Calculated properties

1. HfCl4/α-cristobalite SiO2(101) with 4.9 OCH3 nm⁻², adsorbed without dissociation, 0.61/nm²: RPA+rSE@PBEsol//r²SCAN+rVV10 (remark: not checked against measurements; distant slab atoms move, so it may depend on the cell's size) adsorbate binding energy E_b (more negative = stronger binding) -1.17 eV